Within WC, Co₄Hf₃V [Im3̄m, no. 229] (remark: doubtful: it includes the strain energy of another functional's geometry) is found to have a ΔE_mix vs. Pm3̄m CoV and Pm3̄m CoHf of 42.52 meV per atom. Co₂HfV [P4/mmm, no. 123] was studied in WC (remark: doubtful: it includes the strain energy of another functional's geometry), where its ΔE_mix vs. Pm3̄m CoV and Pm3̄m CoHf equals 73.20 meV per atom.